With HSE06, we obtain for the neutral Se vacancy (V_Se) (site 2 of 5) in Se5 Ta1 Te3 W3 (P3m1) (48-atom cell) (remark: doubtful: the cells may differ in a second way, such as a distortion that only some of them made, so their differences needn't come from the stated change) a near-Fermi-level density of states (DOS, window half-width ≈ 0.4 eV) of 0.165 states/eV per atom.

With r2SCAN, we obtain for the neutral Mn vacancy (Vac_Mn) in C2 Ga2 Mn1 V3 (P3m1) (32-atom cell, from the pure elements) a defect formation energy of 2.43 eV.

With r2SCAN, we obtain for Mn replacing Cu (Mn_Cu) (site 1 of 2) in Cu2 Fr1 Rb1 Te2 (Cm) (1 in 12) a cell spin magnetic moment of 4 μ_B and a largest local spin magnetic moment μ_spin of 3.808 μ_B.

With HSE06, we obtain for I6 Rb2 Ru1 (Fm-3m) (remark: doubtful: the run may have ended in a false, metastable or unconverged electronic or spin state) a hole effective mass (harmonic mean over directions) of 0.705 m0.

With PBEsol, we obtain for the (11-20) Sc2 Te3 surface (R-3) (10.6 Å film) a specific surface energy of 0.61 J/m^2.

With r²SCAN+rVV10, we obtain for the (1 0 0) Co6 Pd1 surface (I4/mmm) (3.8 Å film) an E_vac − EF of 4.33 eV.

With PBEsol, we obtain for C substituting for N in MgCoNi2N (P2/m) (1 in 6) a substitution energy E_sub of 0.43 eV.

Calculations on the (1 0 0) Al1 Cs1 H2 surface (Cmcm) (14.8 Å film) with PBEsol yield an EA of 2.13 eV.